DFT results

Formula	System	Theory	Remark	Segregation energy from its most stable site in bulk Rh (negative if bound) (most stable site) [eV]
F at the Σ9 (114)[1-10] symmetric tilt grain boundary in fcc Rh	0.82 solute atoms per nm²	r²SCAN	this method missed its lab check	-0.87